Computed values

Compound; System; Theory; Remark; XPS chemical shift ΔEb of the In 3d level relative to its mean in the defect-free film [eV]
amorphous InGaZnO4; "In atom (with a share of the trapped electrons; neighbours O at 2.17, 2.19, 2.26, 2.37 and 2.55 Å; nearest metal Ga at 2.79 Å; 3.07 Å from the defect) at interstitial H (charge -1; as a hydroxyl; nearest metals Ga at 2.6 Å, Zn at 2.6 Å, Zn at 2.8 Å, In at 2.9 Å and In at 3.1 Å)"; HSE06 ΔSCF on r2SCAN geometries; "not checked against measurements; a learned potential made the glass; metals trap two of the electrons, and in HSE06 such forms are almost never as stable as charge +1; without the cell's charged background, about 0.2 eV higher per unit of positive charge"; -0.04